DFT results

Mn + Pt system (two neutral atoms in free space), lowest-lying state found, unrestricted orbitals
functional: scalar-relativistic CCSD(T)
remark: unlike r2SCAN's
net number of unpaired spins (1.4 Å apart): 1

P substituting for Al at the Σ3 (111)[1-10] symmetric tilt grain boundary in IrAl with the CsCl structure, area per solute atom of 0.62 nm²
functional: DFT-PBEsol
remark: not checked against measurements
segregation energy from a substitutional site in bulk IrAl (negative if bound) (most stable site): -1.90 eV

clean TiSi2(001) with the C54 structure, reaction [CH3O]* + Hf(NMe2)4 → NMe2* + [CH3O]Hf(NMe2)3 (Hf(NMe2)4 = tetrakis(dimethylamido)hafnium) at a full inhibitor layer of trimethoxy(propyl)silane (bound by Si(nPr)(OMe)3 → SiC5H13O2* + CH3O*; 1.3 per nm²), at a gas pressure of 10 Pa, in a 1.57 nm² simulation cell
functional: transition-state theory on r²SCAN+rVV10
remark: not checked against measurements; a higher saddle may lie on the way; an unconfirmed saddle; the slab has a lower form; with estimated vibrations
log10 of the prefactor of the reaction from the adsorbed state in s⁻¹ (250 °C): 8.1
log10 of the rate constant of the reaction from the adsorbed state in s⁻¹ (250 °C): -2.6

polar orthorhombic (Pca21) HfO2 with Mg on 3.12% of the cation sites and compensating vacancies on 1.56% of the O sites, (111) film at -1% biaxial strain, one quasi-random Hf31MgO63 cell, uniform polarization reversal with oxygen crossing the cation planes, through Pbcm
functional: r²SCAN+rVV10
remark: not checked against measurements
switching barrier: 155.8 meV per formula unit
energy of the reversed state relative to the start, with the dopants left in place: 0.4 meV per formula unit
spontaneous polarization (half the charge switched along c): 66.0 μC/cm²
spontaneous polarization (normal to the film): 38.9 μC/cm²